Ni3 Pt4 Zn1 (space group I4/mmm); r²SCAN; mean Bader basin volume (Ni): 10.0 Å³; mean Bader basin volume (Pt): 16.8 Å³; mean Bader basin volume (Zn): 9.8 Å³